With r²SCAN+rVV10, we obtain for bare TaN(100) in the cubic structure following hydrogen adsorption, 10.4 × 10¹⁴ cm⁻² H added (0.77 nm² surface cell) (remark: a rebuilt layer, which a real surface needn't reach; the slab may be too thin; the starting surface has a lower form) a mean Bader charge of lifted surface Ta bonded to 4 H from the added atoms, before modification of 1.66 e, a mean Bader charge of lifted surface Ta bonded to 4 H from the added atoms, after modification of 1.22 e, a Ta–N bond length before modification, averaged over the intact back bonds of raised surface Ta bonded to 4 added H of 2.325 Å and an average length of the remaining back bonds to N on the modified surface, for lifted surface Ta binding 4 added H of 2.137 Å.
With ωB97M-V/SMD//B3LYP-D4, we obtain for the aqueous cleavage of the Si-Ge bond of Si(OH)3-GeH3 (a cluster model of SiGe) by HF with H3O⁺ (3 further explicit waters, etchant at 1 mol/L, its parts already together, associative path) (remark: this method missed its lab check; the change with temperature is unreliable; ωB97M-V's barriers for Ge and SiGe are far above those from measured etch rates) a Gibbs free energy barrier at 80 °C (largest rise from the reactants or any preceding minimum) of 83.6 kJ/mol and a log10(k$_{Eyring}$/s⁻¹) per bond at 80 °C with 1 mol/L pre-associated etchant of 0.5.
Calculations on near-interface O vacancy in SiO$_{2}$/Si(001) (0.1 Å into the Si from interface 1, total charge +1, reaction: Si-H-Si → Si-Si + H on a nearby anion) with r²SCAN + transition-state theory with a kT/h prefactor (remark: one path at one site in one model; more than one step, with one saddle converged; not checked against measurements) yield a log10 k$_{f}$ (k$_{f}$ in s⁻¹, ZPE-corrected) at 125 °C of -3.2 and a log10 k$_{f}$ (k$_{f}$ in s⁻¹, ZPE-corrected) at 400 °C of 3.6.
With HSE06-D3(BJ)//r²SCAN+rVV10, we obtain for the etch step (*O)SiF3 + HF(g) → *OH + SiF4(g) (HF breaking the last Si-O back bond; once the site has reacted with 2 HF) on α-cristobalite SiO$_{2}$(101) surface with 4.9 NH$_{2}$ groups per nm² (1.63 nm² surface cell) (remark: the surface is metastable, as it has a lower form) a lowest unoccupied orbital energy ε$_{LUMO}$ of the slab relative to E$_{vac}$ (post-step, any volatile product removed) of -0.73 eV.
With binary-encounter-Bethe (BEB) theory on G0W0 levels//ωB97X-D3(BJ), we obtain for gaseous Si(nPr)(OMe)2 (name: dimethoxo(propyl)silicon) (remark: not checked against measurements) an electron-impact total ionization cross section (TICS) at 8 eV of 0.0643 Å², an electron-impact total ionization cross section (TICS) at 10 eV of 0.338 Å², an electron-impact total ionization cross section (TICS) at 12 eV of 0.816 Å², an electron-impact total ionization cross section (TICS) at 15 eV of 2.84 Å², an electron-impact total ionization cross section (TICS) at 20 eV of 7.54 Å² and an electron-impact total ionization cross section (TICS) at 30 eV of 14.6 Å².
With ωB97X-D3(BJ), we obtain for the transition state of the gas-phase abstraction Rh(Me-amd)(CO)2 + O → Rh(CH3NC(CH2)NCH3)(CO)2 + OH (triplet path; Me-amd: N,N'-dimethylacetamidinate) a magnitude of the imaginary vibrational frequency of 1911 cm^-1, a r_Rh–O (extra reactant–reactant bond) of 2.23 Å, a Mayer bond order of the additional Rh–O bond between the two reactants of 0.61, an overall charge on the first reactant's atoms by Hirshfeld (stockholder) partitioning of 0.33 e and a fragment spin population of reactant 1 of 1.14.
With r²SCAN on HSE06 geometries, we obtain for a N substitutional on O in bixbyite In$_{2}$O$_{3}$ (space group Ia$\bar{3}$) (charge +2, spin 1/2, about C1 symmetry, nucleus: O with 1 N at 1.39 Å and 2 In at 2.21 to 2.48 Å, 1.39 Å from the atom with the most spin) (remark: in a test radical the isotropic part was over 25% off the all-electron value) a ¹⁷O hyperfine coupling (A$_{xx}$ + A$_{yy}$ + A$_{zz}$)/3 of -41.6 MHz and a uniaxial hyperfine constant b of the oxygen-17 nucleus (A∥ = a + 2b) of -44.5 MHz.
With HSE06 on r²SCAN+rVV10 geometries, we obtain for a parallel bilayer of Bi2SeTe2 in AbCaB CaBcA stacking (atomic planes listed from the bottom, A/B/C for anions and a/b/c for cations) (remark: not checked against measurements) a valence-band maximum (VBM) energy referenced to the upper vacuum level, at a fraction 0.08 of the path from Γ to K of -5.512 eV, a share of the VBM partial charge density in layer 1 from the bottom of 50 %, a share of the VBM partial charge density in layer 2 from the bottom of 50 %, a Γ-valley conduction band edge E$_{c}$ relative to the vacuum level on the upper side of -4.498 eV, a projected weight of the lowest-energy conduction band state on layer 1 from the bottom of 50 % and a projected weight of the lowest-energy conduction band state on layer 2 from the bottom of 50 %.